Calculated properties

Task: estimate the HISS result for the nickel interstitial in gallium nitride (net spin 2 μB at charge +2 and 1 μB at charge +1) (remark: this method missed its lab check).
Answer: double donor level (+2/+1) above Ev 1.51 eV and double donor level (+2/+1) below Ec 2.55 eV

Q: What does rev-vdW-DF2 give for Mo in place of one Si atom in the top plane of the Si-terminated tetragonal WSi2(112) surface?
A: The Δz of Mo from the topmost clean-surface atoms (positive outward) is 0.06 Å, the off-center displacement of Mo is 0.07 Å, the closest molybdenum–silicon contact distance is 2.57 Å, the closest molybdenum–tungsten contact distance is 2.60 Å, the q_Bader(Mo) is 0.30 e and the largest atomic displacement in the host lattice is 0.15 Å.

Q: What does r²SCAN+rVV10 give for one NO molecule in a-SiN:H with 20 at.% H (Si44N62H26 model) (at one cell's bottleneck, in a ring of 9 Si and 9 N atoms, centred 1.69 Å from the nearest atom of the undisturbed glass, closest contact O to H 1.93 Å, at the transition state) (remark: the glass is a bond-switching model; the search can miss sites where the gas takes an electron or reacts; for the intact gas, which may also react with the glass)?
A: The net molecular charge (Bader) is -0.20 e, the fraction of the free-molecule spin retained on the molecule is 0.96, the molecular bond length is 1.183 Å, the largest single-atom displacement of the glass network is 1.58 Å and the strain energy of the glass network is 0.32 eV.

Q: What does HSE06 on r²SCAN geometries give for an O atom (bonded to 1 In, 1 Ga and 2 Zn; to 1 In, 1 Ga and 1 Zn without the defect; 3.23 Å from the defect) at an O vacancy holding one H (charge -1; as H on metal; the missing O was bonded to 1 In, 1 Ga and 1 Zn; nearest metals Zn at 1.9 Å, In at 2.2 Å, Ga at 2.4 Å, Ga at 3.0 Å and Ga at 3.4 Å) in amorphous 2:1:1 indium-gallium-zinc oxide (remark: such values missed their lab check; a learned potential made the glass; metals trap two of the electrons, and in HSE06 such forms are almost never as stable as charge +1; includes a lasting rearrangement of the glass)?
A: The ¹⁷O quadrupole coupling constant (C_Q) is 4.03 MHz.